SiO2 (amorphous, low density), one Ne atom, TS geometry at one supercell's bottleneck, ringed by 8 Si and 8 O atoms and centred 2.29 Å from the nearest atom of the empty host, with a closest Ne–O contact of 2.51 Å; r²SCAN+rVV10 (remark: the glass is a bond-switching model); highest harmonic frequency from the guest-only partial Hessian 230 cm⁻¹; 2nd highest harmonic normal-mode frequency of the gas species with the glass network fixed 90 cm⁻¹
borophosphosilicate glass with three B and two P to 14 Si (modelled as Si28B6P4O75), one CH4 molecule, at one cell's lowest site, centred 2.93 Å from the nearest atom of the undisturbed glass, closest contact H to O 2.55 Å, at rest; r²SCAN+rVV10 (remark: the glass is a bond-switching model); ω_harm of the guest (13th highest mode, fixed host) 140 cm⁻¹; ω_harm of the guest (14th highest mode, fixed host) 100 cm⁻¹; ω_harm of the guest (15th highest mode, fixed host) 80 cm⁻¹